According to r2SCAN with a full core hole, an O atom (neighbours Ga at 1.84 Å (which has 4 O), Ga at 1.86 Å (4 O), In at 2.18 Å (5 O)) in a-InGaZnO4 (cooling rate 270 K/ps) (quenched structure 4, no defects, broadening of 1 eV, energy axis shifted so the ZnO peak matches experiment) (remark: such values missed their lab check; a learned potential made the glass) has a photon energy at which the O K-edge absorption cross section first reaches 0.25 Mb of 532.50 eV, a center of gravity of the O K-edge absorption from 528 to 548 eV of 538.50 eV, an energy of the 1st of 2 peaks in the oxygen K-edge X-ray absorption spectrum of 533.9 eV and a photon energy of O K-edge absorption peak 2 of 2 of 536.2 eV.